DFT results

AsCa2S2Sc (I4/mmm) by r²SCAN+rVV10 => energy of formation -2.18 eV per atom
manganese molybdenum oxide MnMo2O4 (Ima2) by HSE => volume 11.2 Å³ per atom
sodium gallium sulfide NaGaS2 (I-42d) by r²SCANh => energy of formation -1.16 eV per atom
FeSc2Ga2O6N (P63mc) by r²SCAN+U => largest atomic moment 3.67 μB, magnetisation 0.00 T, lead of parallel spins over the best other order -360 meV per magnetic atom
BeFNO3 (R3) by r²SCAN+rVV10 => density 1.58 g/cm³, cohesive energy 4.52 eV/atom
CrTi2O7 (P-3) by r²SCAN+rVV10 => net moment 0.00 μB per atom
AlCrO4F (P63/mmc) by r²SCAN+rVV10 => net moment 0.00 μB per atom
BFeO4Pb (Pnma) by r²SCAN+U+rVV10 => shear modulus 38 GPa, Young's modulus 98 GPa